formula & space group & system & functional & result \\
\hline
LaNiGa$_2$ & Cmmm & uniaxially strained by +1.2% along [010] & PBE & a 4.259 angstrom; lattice constant b 17.94 angstrom; unit-cell parameter c 4.231 angstrom; calculated density 6.924 g cm⁻³; avg. NN distance r$_{NN}$ 2.658 angstrom; shortest center-to-vertex distance in the Ga coordination polyhedron 2.452 angstrom \\
Sc$_3$Ti$_2$N$_3$O$_4$ & I$\bar{4}$m2 & pressure: 8 GPa & PBEsol & a 3.710 angstrom; unit-cell parameter c 18.73 angstrom; calculated density 4.337 g cm⁻³; avg. NN distance r$_{NN}$ 1.950 angstrom; avg. 1NN shell distance (Sc site) 2.555 angstrom \\
InScAl$_4$N$_6$ & P3m1 & - & PBEsol & a 3.237 angstrom; unit-cell parameter c 15.69 angstrom; calculated density 4.101 g cm⁻³; avg. NN distance r$_{NN}$ 1.923 angstrom \\
K$_2$CoTe$_2$O$_6$ & C2/m & - & PBE+U & a 10.22 angstrom; lattice constant b 5.834 angstrom; unit-cell parameter c 7.193 angstrom; conventional-cell β 117.4 deg \\